Simulation summary

crystal; space group; functional; result
Pd6Au5Sb; Immm, No. 71; DFT-r2SCAN; "mean Bader charge (Pd) -0.02 e; mean Bader charge (Au) -0.14 e; mean Bader charge (Sb) 0.79 e"
MgMnHfSe4; Imma, No. 74; DFT-r2SCAN; "mean Bader charge (Mg) 1.65 e; mean Bader charge (Mn) 1.21 e; mean Bader charge (Hf) 2.15 e; mean Bader charge (Se) -1.25 e"
Sr3Ni4Zn4; I-43m, No. 217; DFT-r2SCAN; "mean Bader charge (Sr) 1.29 e; mean Bader charge (Ni) -0.55 e; mean Bader charge (Zn) -0.42 e"
La3Rh8Pd; R-3m, No. 166; DFT-r2SCAN; "mean Bader charge (La) 1.47 e; mean Bader charge (Rh) -0.47 e; mean Bader charge (Pd) -0.66 e"
La3Zn2As6; C2/m, No. 12; DFT-r2SCAN; "mean Bader charge (La) 1.63 e; mean Bader charge (Zn) 0.44 e; mean Bader charge (As) -0.96 e"
Na4FeO3; Cc, No. 9; r2SCAN+U; "mean Bader charge (Na) 0.84 e; mean Bader charge (Fe) 1.09 e; mean Bader charge (O) -1.48 e"
Pd6PtZn; P4/mmm; DFT-r2SCAN; "mean Bader charge (Pd) -0.06 e; mean Bader charge (Pt) -0.23 e; mean Bader charge (Zn) 0.58 e"
CuCr2(P2O7)2; P2_1/c, No. 14; r2SCAN+U; "mean Bader charge (Cu) 1.29 e; mean Bader charge (Cr) 2.03 e; mean Bader charge (P) 3.90 e; mean Bader charge (O) -1.50 e"
Fr3YbF6; R-3m, No. 166; DFT-r2SCAN; "mean Bader charge (Fr) 0.93 e; mean Bader charge (Yb) 2.29 e; mean Bader charge (F) -0.85 e"
Ba3SrNb2O9; P-3m1, No. 164; DFT-r2SCAN; "mean Bader charge (Ba) 1.60 e; mean Bader charge (Sr) 1.59 e; mean Bader charge (Nb) 2.82 e; mean Bader charge (O) -1.34 e"
LaY3Au2; Pmc2_1, No. 26; DFT-r2SCAN; "mean Bader charge (La) 1.13 e; mean Bader charge (Y) 1.47 e; mean Bader charge (Au) -2.77 e"
MgCd2S3; Imm2, No. 44; DFT-r2SCAN; "mean Bader charge (Mg) 1.68 e; mean Bader charge (Cd) 0.94 e; mean Bader charge (S) -1.18 e"
CaRh4Ge6; I-42m, No. 121; DFT-r2SCAN; "mean Bader charge (Ca) 1.42 e; mean Bader charge (Rh) -0.68 e; mean Bader charge (Ge) 0.22 e"
KTbGeS4; P2_1, No. 4; r2SCAN+rVV10; "mean Bader charge (K) 0.85 e; mean Bader charge (Tb) 1.98 e; mean Bader charge (Ge) 1.40 e; mean Bader charge (S) -1.06 e"
V6MoCr3; P2_1/m, No. 11; DFT-r2SCAN; "mean Bader charge (V) 0.38 e; mean Bader charge (Mo) -0.93 e; mean Bader charge (Cr) -0.45 e"
Ti6BP2; P-62m; DFT-r2SCAN; "mean Bader charge (Ti) 1.06 e; mean Bader charge (B) -2.20 e; mean Bader charge (P) -2.07 e"
Tl2S; R3; r2SCAN+rVV10; "mean Bader charge (Tl) 0.48 e; mean Bader charge (S) -0.96 e"
KTaSe3; P6_3mc, No. 186; r2SCAN+rVV10; "mean Bader charge (K) 0.86 e; mean Bader charge (Ta) 1.84 e; mean Bader charge (Se) -0.90 e"
AgBi6S9; C2/m, No. 12; r2SCAN+rVV10; "mean Bader charge (Ag) 0.49 e; mean Bader charge (Bi) 1.27 e; mean Bader charge (S) -0.90 e"
VCl3; P-1; r2SCAN+U+rVV10; "mean Bader charge (V) 1.77 e; mean Bader charge (Cl) -0.59 e"
Fr3CoH6; Fm-3m, No. 225; DFT-r2SCAN; "mean Bader charge (Fr) 0.79 e; mean Bader charge (Co) 0.50 e; mean Bader charge (H) -0.48 e"
Zr5Sn3O; P63/mcm; DFT-r2SCAN; "mean Bader charge (Zr) 1.25 e; mean Bader charge (Sn) -1.60 e; mean Bader charge (O) -1.46 e"
Sr2MgRh4Ga3; P-4m2, No. 115; DFT-r2SCAN; "mean Bader charge (Sr) 1.39 e; mean Bader charge (Mg) 1.49 e; mean Bader charge (Rh) -1.18 e; mean Bader charge (Ga) 0.15 e"
CaLa2Ni8Pt; R-3m, No. 166; DFT-r2SCAN; "mean Bader charge (Ca) 1.35 e; mean Bader charge (La) 1.29 e; mean Bader charge (Ni) -0.34 e; mean Bader charge (Pt) -1.21 e"
NaCr3Se3; P6_3/m, No. 176; DFT-r2SCAN; "mean Bader charge (Na) 0.88 e; mean Bader charge (Cr) 0.80 e; mean Bader charge (Se) -1.09 e"
Ba3AgSbO6; R-3c, No. 167; DFT-r2SCAN; "mean Bader charge (Ag) 0.53 e; mean Bader charge (Ba) 1.56 e; mean Bader charge (Sb) 2.93 e; mean Bader charge (O) -1.36 e"
AgAuS2; P2_1/c, No. 14; DFT-r2SCAN; "mean Bader charge (Ag) 0.46 e; mean Bader charge (Au) 0.41 e; mean Bader charge (S) -0.43 e"
SrSnSe2; Pmc2_1, No. 26; r2SCAN+rVV10; "mean Bader charge (Sr) 1.51 e; mean Bader charge (Sn) 0.77 e; mean Bader charge (Se) -1.14 e"
C8H12Cl6CuN4S2; P-1, No. 2; r2SCAN+rVV10; "mean Bader charge (Cu) 0.97 e; mean Bader charge (C) 0.36 e; mean Bader charge (N) -1.32 e; mean Bader charge (H) 0.32 e; mean Bader charge (S) 0.39 e; mean Bader charge (Cl) -0.53 e"
C17H13NOS2; P-1, No. 2; r2SCAN+rVV10; "mean Bader charge (C) 0.07 e; mean Bader charge (H) 0.07 e; mean Bader charge (O) -1.21 e; mean Bader charge (N) -1.27 e; mean Bader charge (S) 0.22 e"
C2H6ClCuN7; P2_1/c, No. 14; r2SCAN+rVV10; "mean Bader charge (Cu) 1.10 e; mean Bader charge (C) 0.22 e; mean Bader charge (N) -0.34 e; mean Bader charge (H) 0.20 e; mean Bader charge (Cl) -0.32 e"
ScCoCuGa; F-43m, No. 216; DFT-r2SCAN; "mean Bader charge (Sc) 1.47 e; mean Bader charge (Co) -0.56 e; mean Bader charge (Cu) -0.64 e; mean Bader charge (Ga) -0.27 e"